Calculated properties

DFT-LDA predicts that cubic Ba<sub>4</sub>SO<sub>3</sub> (No. 215) has a computed E<sub>gap</sub> of 2.21 eV.
HSE06 hybrid DFT gives rhombohedral MgZn<sub>6</sub>S<sub>6</sub>Se (No. 160) (at p = 1 GPa) a computed E<sub>gap</sub> of 2.81 eV.
r2SCAN0 predicts that trigonal BaCaAg<sub>2</sub>As<sub>2</sub> (No. 164) (-1.5% [11-20] uniaxial strain) has a computed E<sub>gap</sub> of 1.38 eV.
PBEsol+DMFT predicts that Rb2MnBr4 (I4/mmm) (remark: not the ground state) has a computed E<sub>gap</sub> of 3.64 eV.
DFT-LDA predicts that orthorhombic Zn<sub>2</sub>SSe (No. 59) has a computed E<sub>gap</sub> of 0.00 eV.
HSE06 hybrid DFT predicts that trigonal IrRu (No. 164) has a computed E<sub>gap</sub> of 0.00 eV.
HSEsol predicts that chalcopyrite ZnSiAs2 (I-42d) (-1.2% biaxial strain in the (110) plane) has a computed E<sub>gap</sub> of 1.60 eV. When unstrained ZnSiAs2 (chalcopyrite, I-42d) is measured, the band gap is 1.7 eV (298 K).
DFT-LDA predicts that orthorhombic NaBCl<sub>4</sub> (No. 63) has a computed E<sub>gap</sub> of 5.27 eV.
HSE06 hybrid DFT predicts that tetragonal Ti<sub>7</sub>Cr (No. 139) has a computed E<sub>gap</sub> of 0.00 eV.
DFT-LDA predicts that trigonal B<sub>2</sub>Al<sub>2</sub>NP<sub>3</sub> (No. 156) has a computed E<sub>gap</sub> of 0.00 eV.
r2SCAN+rVV10+SOC predicts that CaY2Au2AgIn3 (Cm) has a computed E<sub>gap</sub> of 0.00 eV.
HISS predicts that fergusonite LuNbO4 (C2/c) (on the lattice of DyNbO4) has a computed E<sub>gap</sub> of 6.08 eV.
HSE06 hybrid DFT gives orthorhombic LaCo (No. 63) a computed E<sub>gap</sub> of 0.00 eV.
DFT (PBEsol) gives rhombohedral Ta<sub>3</sub>WB<sub>3</sub> (No. 160) (at p = 3 GPa) a computed E<sub>gap</sub> of 0.00 eV.
GW (G0W0 from r2SCAN) gives Mg2Cd8S6TeSe3 (Pm) a computed E<sub>gap</sub> of 2.00 eV.
rSCAN predicts that AlGaSSe2 (Cm) (Cm order with 71% unlike pairs) has a computed E<sub>gap</sub> of 2.22 eV.
r2SCAN meta-GGA gives inverse trirutile Cr<sub>2</sub>TeO<sub>6</sub> (ferromagnetic order) a computed E<sub>gap</sub> of 1.25 eV.
optB88-vdW gives monoclinic AgAuCl<sub>4</sub> (No. 12) (+4.5% [001] uniaxial strain) a computed E<sub>gap</sub> of 0.64 eV.
HSE03 gives trigonal InSiTe<sub>3</sub> (No. 162) (under +3% shear between [11-20] and [1-100]) a computed E<sub>gap</sub> of 0.75 eV.
r2SCAN meta-GGA gives La3CuTiS7 (P63) a computed E<sub>gap</sub> of 1.82 eV.
HSE06 hybrid DFT predicts that Ga2CrTeO8 (Cmmm) ((001) biaxial strain, ε_∥ = +2.4%, ε_⊥ = 0) has a computed E<sub>gap</sub> of 1.96 eV.
r2SCAN meta-GGA gives rhombohedral Ta<sub>5</sub>Cr<sub>2</sub> (No. 166) ((0001)-plane biaxial strain: +0.75%) a computed E<sub>gap</sub> of 0.00 eV.
HSE06 hybrid DFT predicts that K2Zn2STeSe (Cm) (on the lattice of K2Cd2STeSe) has a computed E<sub>gap</sub> of 2.40 eV.
M08-SO gives monoclinic Rb<sub>2</sub>AgTlF<sub>6</sub> (No. 12) a computed E<sub>gap</sub> of 5.94 eV.